{"compound": "Ba5Y8Mn4O21", "space_group": "I4/m", "system": "gap: HSE06, wavelength: 589, thickness: 500", "method": "r2SCAN+U with independent particles and HSE06's gap", "optical absorption coefficient α at 589 nm [per μm]": 0.00, "maximum theoretical power conversion efficiency (PCE) of a solar absorber layer 500 nm thick [%]": 0.4, "IPA optical dielectric constant": 3.99, "Vd": 34.2}